First-principles data

## a-InGaZnO (In:Ga:Zn = 2:1:3), Ga atom (bonded to 4 O; 3.55 Å from the defect) at an O vacancy holding two H (charge 0; as two H on metals; the missing O was bonded to 1 In and 2 Zn; nearest metals Zn at 2.2 Å, In at 2.2 Å, Zn at 2.4 Å, In at 2.9 Å and Zn at 3.2 Å)
HSE06 on r2SCAN geometries results
remark: such values missed their lab check; a learned potential made the glass
⁷¹Ga quadrupole coupling constant (C_Q): 16.3 MHz

## rhodium (Fm-3m), coherent twin boundary on (111)
LDA on r2SCAN geometries results
remark: not checked against measurements
planar fault energy: 112 mJ/m²